Calculated properties

Compound  Space group  Case  Method  Result
m-zirconia  -  F_{O} defect, Wyckoff position 4e, coordinated by 3 Zr and 1 O at an average distance of 2.21 Å  DFT-r2SCAN  d_NN(F–Zr) at q = 0 2.14 Å; off-center displacement of F (charge state 0) 0.10 Å
HfZrO4  P21  interstitial F, an ordered alloy  DFT-HSE06  d_NN(F–Zr) at q = -1 2.17 Å